Calculated properties

CHCF2 adsorbed on the Ir (100) facet
functional: optB88-vdW//rev-vdW-DF2
remark: the same calculation in rev-vdW-DF2 missed its lab check
formation energy (against CH4(g), HF(g) and H2(g)): 2.49 eV

NH adsorbed on the Rh (100) facet
functional: r2SCAN+rVV10//rev-vdW-DF2
remark: the same calculation in rev-vdW-DF2 missed its lab check
formation energy (against NH3(g) and H2(g)): -0.54 eV

F-doped amorphous In-Ga-O (one F_O, In:Ga = 3:1), where the host O had bonds of 1.82 Å to Ga and 2.23 and 2.24 Å to In, Fermi level at the bottom of the conduction band, with respect to 1/2 F2 and 1/2 O2
functional: DD-PBE0
remark: a learned potential made the glass; not checked against measurements; one site in one model
formation energy (charge +1): -0.97 eV

Hf(NH2)F/HfN(100) with mixed Hf/N termination
functional: rev-vdW-DF2
remark: this method missed its lab check
formation energy (against Hf(s), HF(g), NH3(g) and H2(g)): -3.31 eV